Computed values

shorted capacitor of wurtzite Al0.67Sc0.33N (0001) on Pt(111) and under Hf-ended HfN(111), 8 cation planes thick, ordered alloy with zigzag chains of the rarer cation, fcc Pt and rock-salt HfN strained to fit the film, abrupt single-domain model, polarized toward the top interface, planes counted from the interface that the polarization points away from
functional: r²SCAN+rVV10
remark: not checked against measurements
out-of-plane polar displacement of cations relative to anions in cation layer 7: 0.45 Å
out-of-plane polar displacement of cations relative to anions in cation layer 8: 0.41 Å

wurtzite Ga₀.₆₇Sc₀.₃₃N(0001) slab between two CoAl(110) contacts held at equal potential, 8 cation planes thick, ordered alloy with zigzag chains of the rarer cation, CsCl-type CoAl strained to fit the film, abrupt single-domain model, planes counted from the interface that the polarization points away from
functional: r²SCAN+rVV10
remark: not checked against measurements; the electrode is strained by up to 6.6%
out-of-plane polar displacement of cations relative to anions in cation layer 7: 0.59 Å
out-of-plane polar displacement of cations relative to anions in cation layer 8: 0.65 Å

(0001)-oriented wurtzite Al₀.₆₇Sc₀.₃₃N between short-circuited titanium-terminated TiN(111) electrodes, 8 cation planes thick, ordered alloy with zigzag chains of the rarer cation, rock-salt TiN strained to fit the film, abrupt single-domain model, with Hf in place of all the outermost cations at its top interface, polarized toward the top interface, planes counted from the interface that the polarization points away from
functional: r²SCAN+rVV10
remark: not checked against measurements; the electrode is strained by up to 5.6%
out-of-plane polar displacement of cations relative to anions in cation layer 7: 0.50 Å
out-of-plane polar displacement of cations relative to anions in cation layer 8: 0.20 Å